Task: estimate the r2SCAN result for a (101)-oriented surface of orthorhombic YNiSi (yttrium nickel silicide) (Pnma) (remark: on (101), next to Y).
Answer: r2SCAN E_act for H2_ads dissociation 0.10 eV and r2SCAN saddle-point energy for H2 dissociation -0.07 eV

Q: What does r2SCAN give for a (100)-oriented orthorhombic AsSc5Se4 surface (Immm) (remark: on (100), next to Sc)?
A: The r2SCAN E_act for H2_ads dissociation is 0.02 eV, the r2SCAN saddle-point energy for H2 dissociation is -0.26 eV and the H2 dissociated-state energy with the fragments next to each other (r2SCAN meta-GGA) is -2.02 eV.

Task: estimate the r2SCAN result for a (131)-oriented surface of monoclinic LiSc2O3 (lithium scandium oxide) (C2/m) (remark: on (131), next to Sc).
Answer: r2SCAN E_act for H2_ads dissociation 0.05 eV, r2SCAN saddle-point energy for H2 dissociation -0.05 eV and H2 dissociated-state energy with the fragments next to each other (r2SCAN meta-GGA) -1.32 eV

Task: estimate the r2SCAN result for a (010)-oriented monoclinic Ag2CdGeSe3Te surface (Cm) (remark: on (010), nearest to Ag and Se).
Answer: r2SCAN E_act for H2_ads dissociation 0.92 eV, Ea(H2(g) dissociative adsorption, r2SCAN) 0.848 eV and r2SCAN saddle-point energy for H2 dissociation 0.85 eV

Q: What does r2SCAN give for a (112)-oriented surface of tetragonal MgZnS2 (magnesium zinc sulfide) (P-4m2) (remark: on (112), next to S and Zn)?
A: The r2SCAN E_act for H2_ads dissociation is 1.29 eV, the Ea(H2(g) dissociative adsorption, r2SCAN) is 1.137 eV, the H2 dissociated-state energy with the fragments next to each other (r2SCAN meta-GGA) is 0.84 eV and the r2SCAN saddle-point energy for H2 dissociation is 1.14 eV.

Task: estimate the r2SCAN result for the (101) surface of Li2GeVO5 (P4/nmm) (remark: on (101), nearest to O and V).
Answer: r2SCAN E_act for H2_ads dissociation 0.74 eV, Ea(H2(g) dissociative adsorption, r2SCAN) 0.612 eV, H2 dissociated-state energy with the fragments next to each other (r2SCAN meta-GGA) 0.21 eV and r2SCAN saddle-point energy for H2 dissociation 0.61 eV

Q: What does r2SCAN give for a (10-1)-oriented monoclinic Nb-Al compound Nb11Al4 surface (P2/m) (remark: on the Nb3Al side of (10−1), next to Nb)?
A: The r2SCAN E_act for H2_ads dissociation is 0.05 eV, the H2 dissociated-state energy with the fragments next to each other (r2SCAN meta-GGA) is -1.83 eV and the r2SCAN saddle-point energy for H2 dissociation is -0.45 eV.

Q: What does r2SCAN give for a (110)-oriented monoclinic cadmium pyrovanadate surface (C2/m) (remark: on (110), nearest to Cd and O)?
A: The r2SCAN E_act for H2_ads dissociation is 0.70 eV, the Ea(H2(g) dissociative adsorption, r2SCAN) is 0.588 eV, the H2 dissociated-state energy with the fragments next to each other (r2SCAN meta-GGA) is 0.52 eV and the r2SCAN saddle-point energy for H2 dissociation is 0.59 eV.

Q: What does r2SCAN give for a (10-12)-oriented C14 Laves phase Cu3Mg2Si surface (remark: on (10−12), next to Cu)?
A: The r2SCAN E_act for H2_ads dissociation is 0.49 eV, the Ea(H2(g) dissociative adsorption, r2SCAN) is 0.404 eV and the r2SCAN saddle-point energy for H2 dissociation is 0.40 eV.

Task: estimate the r2SCAN result for a (111)-oriented surface of orthorhombic NbWB2 (niobium tungsten boride) (Amm2) (remark: on the WB side of (111), next to W).
Answer: r2SCAN E_act for H2_ads dissociation 0.23 eV

Task: estimate the r2SCAN result for the (111) surface of Gd2BeSi3 (Fmmm) (remark: on (111), next to Gd).
Answer: r2SCAN E_act for H2_ads dissociation 0.28 eV, Ea(H2(g) dissociative adsorption, r2SCAN) 0.094 eV and r2SCAN saddle-point energy for H2 dissociation 0.09 eV

Q: What does r2SCAN give for a (100)-oriented surface of orthorhombic Rb2Zn5As4 (rubidium zinc arsenide) (Cmcm) (remark: on (100), next to As, Rb and Zn)?
A: The r2SCAN E_act for H2_ads dissociation is 0.83 eV, the Ea(H2(g) dissociative adsorption, r2SCAN) is 0.765 eV and the r2SCAN saddle-point energy for H2 dissociation is 0.76 eV.

Task: estimate the r2SCAN result for a (102)-oriented surface of tetragonal Mg2HgCdSe4 (magnesium mercury cadmium selenide) (I-42m) (remark: on (102), next to Cd and Se).
Answer: r2SCAN E_act for H2_ads dissociation 1.48 eV, Ea(H2(g) dissociative adsorption, r2SCAN) 1.36 eV, H2 dissociated-state energy with the fragments next to each other (r2SCAN meta-GGA) 1.01 eV and r2SCAN saddle-point energy for H2 dissociation 1.36 eV

Q: What does r2SCAN give for a (102)-oriented surface of tetragonal LaSnO (lanthanum tin oxide) (P4/nmm) (remark: on (102), next to La and Sn)?
A: The r2SCAN E_act for H2_ads dissociation is 0.66 eV, the Ea(H2(g) dissociative adsorption, r2SCAN) is 0.576 eV, the H2 dissociated-state energy with the fragments next to each other (r2SCAN meta-GGA) is 0.04 eV and the r2SCAN saddle-point energy for H2 dissociation is 0.58 eV.

Task: estimate the r2SCAN result for a (001)-oriented surface of tetragonal YNbSi (yttrium niobium silicide) (P4/nmm) (remark: on (001), next to Si and Y).
Answer: r2SCAN E_act for H2_ads dissociation 0.23 eV, Ea(H2(g) dissociative adsorption, r2SCAN) 0.09 eV and r2SCAN saddle-point energy for H2 dissociation 0.09 eV

Task: estimate the r2SCAN result for a (110)-oriented orthorhombic Sr-Ir-Ga compound SrIrGa3 surface (Cmcm) (remark: on (110), next to Ga and Sr).
Answer: r2SCAN E_act for H2_ads dissociation 0.72 eV, Ea(H2(g) dissociative adsorption, r2SCAN) 0.626 eV, H2 dissociated-state energy with the fragments next to each other (r2SCAN meta-GGA) -0.11 eV and r2SCAN saddle-point energy for H2 dissociation 0.63 eV

Q: What does r2SCAN give for the (001) surface of La5RuTe4 (I4/m) (remark: on (001), next to La)?
A: The r2SCAN E_act for H2_ads dissociation is 0.21 eV and the r2SCAN saddle-point energy for H2 dissociation is -0.07 eV.

Task: estimate the r2SCAN result for a (001)-oriented surface of tetragonal Lu4HfN5 (lutetium hafnium nitride) (I4/mmm) (remark: on the first side of (001), next to Lu and N).
Answer: r2SCAN E_act for H2_ads dissociation 0.47 eV, Ea(H2(g) dissociative adsorption, r2SCAN) 0.38 eV, H2 dissociated-state energy with the fragments next to each other (r2SCAN meta-GGA) 0.16 eV and r2SCAN saddle-point energy for H2 dissociation 0.38 eV

Task: estimate the r2SCAN result for a (010)-oriented orthorhombic perovskite calcium iridate surface (remark: on the O side of (010), next to Ir and O).
Answer: r2SCAN E_act for H2_ads dissociation 0.53 eV, H2 dissociated-state energy with the fragments next to each other (r2SCAN meta-GGA) -1.79 eV and r2SCAN saddle-point energy for H2 dissociation -0.12 eV

Task: estimate the r2SCAN result for a (11-1)-oriented monoclinic AsLaO3 surface (P21/m) (remark: on (11−1), next to La and O).
Answer: r2SCAN E_act for H2_ads dissociation 1.75 eV, Ea(H2(g) dissociative adsorption, r2SCAN) 1.654 eV, H2 dissociated-state energy with the fragments next to each other (r2SCAN meta-GGA) 1.43 eV and r2SCAN saddle-point energy for H2 dissociation 1.65 eV

Q: What does r2SCAN give for the (101) surface of HfZrP (Pnma) (remark: on (101), next to Zr)?
A: The r2SCAN E_act for H2_ads dissociation is 0.06 eV and the r2SCAN saddle-point energy for H2 dissociation is -0.35 eV.

Task: estimate the r2SCAN result for a (10-10)-oriented surface of hexagonal Sc4InN3 (scandium indium nitride) (P63/mmc) (remark: on (10−10), next to Sc).
Answer: r2SCAN E_act for H2_ads dissociation 0.03 eV and r2SCAN saddle-point energy for H2 dissociation -0.18 eV

Q: What does r2SCAN give for a (100)-oriented cubic BHf4N3 surface (Pm-3m) (remark: on the Hf2BN side of (100), next to B and Hf)?
A: The r2SCAN E_act for H2_ads dissociation is 0.45 eV, the Ea(H2(g) dissociative adsorption, r2SCAN) is 0.243 eV, the H2 dissociated-state energy with the fragments next to each other (r2SCAN meta-GGA) is 0.00 eV and the r2SCAN saddle-point energy for H2 dissociation is 0.24 eV.

Q: What does r2SCAN give for the (111) surface of Zr3V3C (Fd-3m) (remark: on the Zr side of (111), next to Zr)?
A: The r2SCAN E_act for H2_ads dissociation is 0.14 eV and the r2SCAN saddle-point energy for H2 dissociation is -0.07 eV.

Task: estimate the r2SCAN result for a (10-10)-oriented MAX-phase InNZr2 surface (remark: on (10−10), next to Zr).
Answer: r2SCAN E_act for H2_ads dissociation 0.23 eV, H2 dissociated-state energy with the fragments next to each other (r2SCAN meta-GGA) -1.33 eV and r2SCAN saddle-point energy for H2 dissociation 0.00 eV

Q: What does r2SCAN give for the (20-1) surface of brezinaite (Cr3S4) (C2/m) (remark: on (20−1), next to Cr and S)?
A: The r2SCAN E_act for H2_ads dissociation is 1.18 eV, the Ea(H2(g) dissociative adsorption, r2SCAN) is 1.029 eV and the H2 dissociated-state energy with the fragments next to each other (r2SCAN meta-GGA) is 0.77 eV.

Task: estimate the r2SCAN result for the (010) surface of MgHg2Te3 (Cc) (remark: on (010), next to Hg and Te).
Answer: r2SCAN E_act for H2_ads dissociation 1.27 eV, Ea(H2(g) dissociative adsorption, r2SCAN) 1.191 eV, H2 dissociated-state energy with the fragments next to each other (r2SCAN meta-GGA) 0.90 eV and r2SCAN saddle-point energy for H2 dissociation 1.19 eV

Q: What does r2SCAN give for a (210)-oriented surface of orthorhombic ZrCuGe (zirconium copper germanide) (Pnma) (remark: on (210), next to Cu and Zr)?
A: The r2SCAN E_act for H2_ads dissociation is 0.40 eV, the Ea(H2(g) dissociative adsorption, r2SCAN) is 0.037 eV, the H2 dissociated-state energy with the fragments next to each other (r2SCAN meta-GGA) is -0.87 eV and the r2SCAN saddle-point energy for H2 dissociation is 0.04 eV.

Task: estimate the r2SCAN result for the (10-14) surface of YZrN2 (R-3m) (remark: on (10−14), next to N and Y).
Answer: r2SCAN E_act for H2_ads dissociation 0.42 eV, Ea(H2(g) dissociative adsorption, r2SCAN) 0.31 eV, H2 dissociated-state energy with the fragments next to each other (r2SCAN meta-GGA) 0.00 eV and r2SCAN saddle-point energy for H2 dissociation 0.31 eV

Task: estimate the r2SCAN result for a (010)-oriented orthorhombic Ba-Cd-Sn compound Ba3Cd2Sn3 surface (Cmcm) (remark: on (010), next to Ba and Sn).
Answer: r2SCAN E_act for H2_ads dissociation 0.53 eV, Ea(H2(g) dissociative adsorption, r2SCAN) 0.453 eV, H2 dissociated-state energy with the fragments next to each other (r2SCAN meta-GGA) 0.22 eV and r2SCAN saddle-point energy for H2 dissociation 0.45 eV

Task: estimate the r2SCAN result for the (001) surface of La5SbTe4 (I4/mmm) (remark: on the second side of (001), next to La).
Answer: r2SCAN E_act for H2_ads dissociation 1.01 eV, Ea(H2(g) dissociative adsorption, r2SCAN) 0.874 eV, H2 dissociated-state energy with the fragments next to each other (r2SCAN meta-GGA) -0.07 eV and r2SCAN saddle-point energy for H2 dissociation 0.87 eV

Task: estimate the r2SCAN result for the (10-1) surface of Ba2SiTe4 (P21/m) (remark: on (10−1), next to Ba and Te).
Answer: r2SCAN E_act for H2_ads dissociation 2.66 eV, Ea(H2(g) dissociative adsorption, r2SCAN) 2.589 eV, H2 dissociated-state energy with the fragments next to each other (r2SCAN meta-GGA) 2.07 eV and r2SCAN saddle-point energy for H2 dissociation 2.59 eV